DFT results

Task: estimate the the study of a defect (r²SCAN+rVV10, along one configuration coordinate) result for Ga on Ge's site in GeSe2 [Fdd2].
Answer: total Huang-Rhys (HR) factor of the defect centre 26.4 and room-temperature linewidth of the acceptor emission band 0.39 eV

Task: estimate the the study of a defect (r²SCAN, along one configuration coordinate) result for Sb on Te's site in Cu2ZnSiTe3S [Cm].
Answer: total Huang-Rhys (HR) factor of the defect centre 4.4 and room-temperature linewidth of the acceptor emission band 0.19 eV

Q: What does the study of a defect (r²SCAN, along one configuration coordinate) give for a Pb_{Bi} center in orthorhombic Bi2MoO6 [Aea2, No. 41]?
A: The total Huang-Rhys (HR) factor of the defect centre is 16.4 and the room-temperature linewidth of the acceptor emission band is 0.591 eV.

Q: What does the study of a defect (r²SCAN, along one configuration coordinate) give for Ta on W's site in Sn5W8O22 [P63/m]?
A: The total Huang-Rhys (HR) factor of the defect centre is 8.0 and the room-temperature linewidth of the acceptor emission band is 0.44 eV.

Q: What does the study of a defect (r²SCAN, along one configuration coordinate) give for B on Si's site in SiO2 [P6222]?
A: The total Huang-Rhys (HR) factor of the defect centre is 33.6 and the room-temperature linewidth of the acceptor emission band is 1.043 eV.